RPBE//r2SCAN+rVV10 run on bare α-Al2O3(0001), reaction AlCl3(CO)2* + 3 H* (on O) → Al vacancy holding 3 H + AlCl3(CO)2(g) at a top Al atom (originally bonded to 3 O), 1.37 nm² cell (remark: not checked against measurements; a state may be metastable; the last uptake includes an O atom's return to its site) finished: ΔE_des of the etch product = 0.88 eV
r2SCAN+rVV10 run on Ir(111) with a single adatom, reaction IrCl2(PMe3)2* → IrCl2(PMe3)2(g) at the added Ir atom (originally bonded to 3 Ir), 1.59 nm² surface cell (remark: not checked against measurements; a state may be metastable) finished: ΔE_des of the etch product = 4.51 eV
ωB97M-V//r2SCAN+rVV10 run on fluorine-terminated m-HfO2(-111) with a F surface density of 18.3 nm⁻², reaction Hf(Me2amd)3* + F* → Hf vacancy + HfF(Me2amd)3(g) (Me2amd = N,N'-dimethylacetamidinate) at a top Hf atom (originally bonded to already come out onto the surface, 6.3 Å from its site, and has 6 F), restructured surface, 1.31 nm² supercell (remark: not checked against measurements; the surface has many rebuilt forms, and lower ones may exist; the surface is metastable, as it has a lower form) finished: ΔE_des of the etch product = 4.61 eV
rev-vdW-DF2//r2SCAN+rVV10 run on Cu(111) with an adatom, reaction CuCl2(PMe3)* → CuCl2(PMe3)(g) at the added Cu atom (originally bonded to 3 Cu), 1.37 nm² cell (remark: not checked against measurements; a ligand lies nearer to the terrace than to the adatom; a state may be metastable) finished: ΔE_des of the etch product = 2.76 eV
r2SCAN+rVV10 run on LaF3(0001), reaction La(hfac)3* → La vacancy + La(hfac)3(g) at a top La atom (originally bonded to 9 F), 1.33 nm² cell (remark: not checked against measurements; a state may be metastable; crowded by its periodic images) finished: ΔE_des of the etch product = 5.39 eV
r2SCAN+rVV10 run on alpha-PdCl2(110), reaction Pd(CO)2* + 2 Cl* → Pd vacancy + PdCl2(CO)2(g) at a top Pd atom (originally bonded to 4 Cl), 1.55 nm² surface cell (remark: not checked against measurements; a state may be metastable) finished: ΔE_des of the etch product = 2.83 eV
RPBE//r2SCAN+rVV10 run on (110) surface of MgF2, reaction Mg* + 2 F* → Mg vacancy + MgF2(g) at a top Mg atom (originally bonded to 5 F), 1.58 nm² surface cell (remark: not checked against measurements) finished: ΔE_des of the etch product = 4.37 eV
r2SCAN+rVV10 run on δ-ZnCl2(100), reaction Zn(NMe2)2* → Zn vacancy + Zn(NMe2)2(g) at a top Zn atom (originally bonded to 4 Cl), 1.82 nm² cell (remark: not checked against measurements) finished: ΔE_des of the etch product = 3.64 eV